Computed values

| Crystal | Symmetry | Case | Functional | Remark | Result |
|---|---|---|---|---|---|
| Nb5Pb | #65 | - | optB88-vdW | - | volume 19.4 Å³/atom |
| Li3Zn | #225 | - | r2SCAN | - | bulk modulus 24 GPa |
| Sr2Sc2O5 | P4/mmm | - | MS2 | - | onset of strong absorption (10 per μm) 4.523 eV; reflectance at 589 nm 12.43 %; refractive index at 589 nm 2.089; extinction coefficient at 589 nm 0.000; refractive index at 193 nm 2.571; extinction coefficient at 193 nm 1.372 |
| Ba2SrZr2HfO9 | P-3m1 | - | HSE06 | - | electron effective mass 0.48 m_e |
| ZrMn6AlIn3Sn2 | #187 | AFM stacking of FM (10-11) layers | r2SCAN | - | magnetic moment 0.00 μB/atom |
| TiPt7 | #225 | - | PET-OMat-S (machine-learned potential) | - | volume 15.5 Å³/atom |
| Cd2STe | #26 | - | PBEsol | - | elastic Debye temperature 179.0 K |
| CoAg2CuSn2 | #71 | - | PBEsol | not the ground state | formation energy 0.09 eV/atom |
| MgGeIn2Ga2O8 | Cm | - | SevenNet-0 (machine-learned potential) | doubtful: it relaxed to a cell whose proportions differ from the given one's by over 8% | volume 12.6 Å³/atom |
| Pb4CdTe5 | #139 | +2% isotropic strain within the (001) plane | HSE06 | - | lattice constant a 4.658 Å; lattice constant c 31.85 Å; density 7.590 g/cm³; mean distance to the nearest neighbour 3.084 Å; shortest distance from Cd to its first shell of neighbours 2.964 Å; longest distance from Cd to its first shell of neighbours 3.294 Å |
| KLaTi2O6 | #12 | - | SevenNet-l3i5+D3(BJ) (machine-learned potential) | - | formation energy -3.03 eV/atom |
| Rh2Li3 | #166 | P = 4 GPa | WC | - | density of states within about 0.2 eV of the Fermi level 0.902 states/eV per atom |
| Mg2PbSnTe4 | #10 | - | HSE06 | - | volume 29.8 Å³/atom |
| LuCl3 | P63/m | - | r2SCAN | - | computed band gap 4.50 eV |
| Ag3InGa2Se6 | #12 | ε_[100] = +4.5%, uniaxial | mBEEF | doubtful: the cells may differ in a second way, such as a distortion that only some of them made, so their differences needn't come from the stated change | density of states within about 0.4 eV of the Fermi level 0.117 states/eV per atom |
| HfCo3B2 | #191 | using the VCo3B2 cell parameters | r2SCAN+rVV10 | - | density of states within about 0.2 eV of the Fermi level 0.402 states/eV per atom; spin polarisation near the Fermi level 7.04 %; largest spin moment on one atom 0.059 μB |
| MnFe5Al4 | P4/mmm | - | LDA | - | density of states within about 0.2 eV of the Fermi level 1.106 states/eV per atom; spin polarisation near the Fermi level -3.71 %; largest spin moment on one atom 1.509 μB |
| HfTiNbGa | #99 | using the HfTiNbSn cell parameters | PBEsol | - | computed band gap 0.00 eV |
| Pb2Ti4O9F2 | C2/m | -2% biaxial strain in the (010) plane | PBEsol | - | electron effective mass 1.61 m_e |
| Fe3Pt4Ga | Pmmm | - | PBEsol | - | shear modulus (Hill average) 89.49 GPa; Young's modulus (Hill average) 236.8 GPa; Poisson's ratio (Hill average) 0.323; longitudinal speed of sound in a polycrystal 4.715 km/s; transverse speed of sound in a polycrystal 2.409 km/s; elastic Debye temperature 335.9 K |
| LiCuAg2Cl4 | Fmm2 | - | LDA | - | volume 21.3 Å³/atom |
| LiNi2As2 | I4/mmm | - | PET-OMat-S (machine-learned potential) | - | elastic constant C44 15.94 GPa; Poisson's ratio (Hill average) 0.394; longitudinal speed of sound in a polycrystal 4.205 km/s; transverse speed of sound in a polycrystal 1.761 km/s; elastic Debye temperature 237.5 K |
| AgCdGaTe3 | #9 | - | PBEsol | doubtful: it relaxed to a cell whose proportions differ from the given one's by over 8% | volume 31.2 Å³/atom |
| Y2SnC | P63/mmc | -2.4% uniaxial strain along [11-20] | PET-OMat-S (machine-learned potential) | - | volume 22.2 Å³/atom |
| SrNiAgSi | #160 | using the SrNiCuSi cell parameters | r2SCAN | - | density of states within about 0.2 eV of the Fermi level 0.431 states/eV per atom; mean Fermi velocity 6.059 10⁵ m/s |
| Mg4NiO5 | C2/m | spins up-up-down | PBEsol+U | - | largest spin moment on one atom 1.659 μB; energy relative to the parallel start 2.947 meV per Ni atom |
| C6H12AgN2O8 | #2 | (001) biaxial strain, ε_∥ = +2.4%, ε_⊥ = 0 | r2SCAN+D3(BJ) | - | mean distance to the nearest neighbour 1.155 Å; shortest distance from N to its first shell of neighbours 1.287 Å; longest distance from N to its first shell of neighbours 1.352 Å |
| Cr3Fe | #63 | - | PBEsol+DMFT | - | largest lasting moment of a d shell in the paramagnet 0.955 μB; largest instantaneous moment of a d shell 2.010 μB; mass enhancement of the quasiparticles 1.818 |
| AgCuCd4 | C2/m | - | PET-OMat-S (machine-learned potential) | - | formation energy 0.01 eV/atom |
| HfTiS3Se | #6 | - | HSE06+D3 | - | shortest distance from S to its first shell of neighbours 2.436 Å; longest distance from S to its first shell of neighbours 2.518 Å |
| Sc4AuAg2Al | #166 | - | HSE06 | without LO-TO splitting | highest zone-center phonon 278 cm-1 |
| Li4Ba2SrCaP4 | #12 | ε_[100] = -1.5%, uniaxial | PET-OMat-S (machine-learned potential) | - | energy relative to the unstrained cell 0.847 meV/atom; uniaxial stress, positive in tension -0.774 GPa |